Calculated properties

- O2 Sb1 in Cm, monoclinic, spin-unpolarized: r²SCAN calculated density 5.17 g/cm3, crystal binding energy relative to isolated atoms 4.10 eV per atom [observed: O2 Sb1 (phase not stated): density 6.64 g/cm³ (artificial, from specific gravity), cohesive energy 4.1853 eV per atom (0 K)]
- B2 Ir11 Rh1 Sc2 Sn2 in Cm, monoclinic: HSE06 calculated band gap 0.0 eV
- Al1 Cu8 Mn4 Ni3 in P4/mmm, tetragonal: r²SCAN calculated density 8.03 g/cm3, energy above the convex hull of competing phases 73 meV atom⁻¹, crystal binding energy relative to isolated atoms 3.96 eV per atom, total DOS at the Fermi energy 0.45 per eV per atom
- Cu1 O2 V1 in R-3m, rhombohedral, (01-12) surface plane: r²SCAN VBM depth below vacuum 3.9 eV
- B6 La1 Mn1 V1 in Imm2, orthorhombic, (112) surface plane: r²SCAN E_surf 2.3 J m-2
- As4 Ge2 Sc1 in P-3m1, trigonal: r2SCAN+rVV10 calculated band gap 0.0 eV
- La5Mo2O12 in C2: r2SCAN+U modulus of rigidity (G) 51 GPa, modulus of elasticity in tension 135 GPa
- Au1 Sb5 Ti3 in Pnma, orthorhombic: r2SCAN+rVV10 (remark: the magnetic order is undecided) net magnetic moment μ 0.0 μ_B/atom
- S5 Y3 in P6₃/mmc, hexagonal: r2SCAN+rVV10 average volume per atom 25 Å^3/atom
- La2 Te5 Yb2 in Pnma, orthorhombic: r2SCAN+rVV10 formation energy per atom -1.8 eV per atom
- O7 Tb2 Ti2 in C2/m, monoclinic: B3LYP (remark: 4f levels left out) calculated band gap 5.9 eV
- F2 Li2 O4 P1 V1 in P2₁/c, monoclinic, element: Li: r2SCAN+U calculated electronic band gap of the fully Li-deintercalated structure 1.93 eV
- Co1 La2 S5 Ti1 in Pmc2₁, orthorhombic: r2SCAN+rVV10 largest site-resolved magnetic moment 1.42 μB, μ0M 0.00 T
- Ga1 Li2 Sc1 in Fm-3m, cubic: r²SCAN calculated density 3.39 g/cm3, energy above the convex hull of competing phases 62 meV atom⁻¹, crystal binding energy relative to isolated atoms 2.79 eV per atom, total DOS at the Fermi energy 0.19 per eV per atom
- Ge1 Hf1 O6 Zn2 in R3, rhombohedral: r²SCAN calculated smallest valence-to-conduction band separation at the same k-point 3.63 eV
- Ge4Mo2O9 in Pbam: r2SCAN+U average volume per atom 14 Å^3/atom
- V2Mn2Fe2GeSi4 in Ibam: r²SCAN average volume per atom 12 Å^3/atom
- Cu1 O8 Rh1 S2 in C2/m, monoclinic, (10-1) surface plane: r²SCAN E_surf 0.4 J m-2
- Ca1 In2 O6 Ti1 in Pc, monoclinic: r²SCAN calculated density 5.70 g/cm3, energy above the convex hull of competing phases 33 meV atom⁻¹, crystal binding energy relative to isolated atoms 5.48 eV per atom
- Ti6Se7S2 in R-3: r²SCAN calculated density 4.85 g/cm3, energy above the convex hull of competing phases 67 meV atom⁻¹, crystal binding energy relative to isolated atoms 4.81 eV per atom
- Ni2 Th1 Zr5 in P2₁/m, monoclinic: r²SCAN modulus of rigidity (G) 29 GPa, modulus of elasticity in tension 78 GPa
- ordered CdTe₀.₅Se₀.₅ in P-4m2, tetragonal: r2SCAN+rVV10 average volume per atom 31 Å^3/atom
- As1 Fr1 K2 in P6₃cm, hexagonal: r²SCAN net magnetic moment μ 0.0 μ_B/atom
- Ir1 N3 O6 in R-3, rhombohedral: r²SCAN calculated density 4.80 g/cm3, energy above the convex hull of competing phases 74 meV atom⁻¹, crystal binding energy relative to isolated atoms 4.15 eV per atom